Computed values

According to DFT (r2SCAN), a Ga atom (bonded to 4 O; 3.63 Å from the defect) at interstitial H (charge -1; as a hydroxyl; nearest metals Zn at 2.5 Å, In at 2.5 Å, In at 2.7 Å, Zn at 2.7 Å and Zn at 2.8 Å) in a-InGaZnO4 cooled at a rate of 270 × 10¹² K/s (remark: not checked against measurements; a learned potential made the glass; the structure isn't a minimum in HSE06; it may ionize in a larger cell; metals trap two of the electrons, and in HSE06 such forms are almost never as stable as charge +1; includes a lasting rearrangement of the glass; without the cell's charged background, about 0.2 eV higher per unit of positive charge; with the core hole its sign may differ) has a Ga 1s binding energy shift in the initial-state approximation, relative to the Ga mean in the pristine film of -0.02 eV and a Ga 1s BE shift (initial state only, same atom, defective minus pristine) of 0.20 eV.